Simulation summary

Formula  Space group  System  Functional  Remark  Result
gaseous Nb(NMe2)  -  name: (dimethylamido)niobium  binary-encounter-Bethe (BEB) theory on Hartree-Fock orbitals with an ωB97M-V threshold  not checked against measurements; Hartree-Fock's electronic state may differ from DFT's  maximum of the total ionization cross section σ_ion(E) for electron collisions 14.3 Å²; electron energy at the ionization cross section maximum 66 eV
hydroxylated α-cristobalite SiO2(101) with 4.9 single silanols per nm²  -  etch step (*NH)3SiF + HCl(g) → (*NH)2SiClF + *NH2 (HCl breaking the Si-N back bond; NH in place of three of the site's O neighbours), 1.63 nm² surface cell  r2SCAN+rVV10  this method missed its lab check on barriers; a higher saddle may lie on the way; the saddle covers only a later part of the step; the saddle covers only part of the step  E_TS − E_intermediate for the reverse step 0.23 eV
C  Fd-3m  Mg on C's site, charge -2  r²SCAN  -  on-site IFC of Mg (isotropic) 33.3 eV/Å²
NaCl-type GaN with 8.33% Zn and 8.33% Ti substitution on the cation sublattice  -  zero stress, one Ga40Zn4Ti4N48 special quasirandom structure (SQS)  r2SCAN+rVV10  -  effective coordination number of nitrogen 5.9; average bond distance of N to its bonded neighbors 2.108 Å